| Crystal | Space group | Case | Method | Energy of formation [eV/atom] |
|---|---|---|---|---|
| CaV3O8 (calcium vanadium oxide) | P2_1/m, no. 11 | - | r2SCAN+U | -2.61 |
| YCoSn intermetallic | Pnma, no. 62 | spin-unpolarized | r2SCAN | -0.42 |
| Hf2Pd3Zn intermetallic | P4mm, no. 99 | - | r2SCAN | -0.73 |
| Cu3Te2S | Cmcm, no. 63 | - | HSE06 | -0.18 |
| Hf3P (hafnium phosphide) | P4_2/n, no. 86 | - | r2SCAN | -0.86 |
| Sc2CrGe2 | P4/mbm | no spin | r2SCAN | -0.48 |
| Ba3CeSe7 (barium cerium selenide) | Imm2, no. 44 | - | r2SCAN+rVV10 | -1.86 |
| spinel CoMn2O4 | - | - | r2SCAN+U | -1.84 |
| Pb2Te3 (lead telluride) | C2/c, no. 15 | - | r2SCAN+rVV10 | -0.31 |
| Fe2Be | I4/mcm | - | r2SCAN | -0.06 |
| Cs2Ti4O9 | C2/m | - | r2SCAN+rVV10 | -3.15 |
| Na2Zn2Al intermetallic | Immm, no. 71 | - | r2SCAN | -0.01 |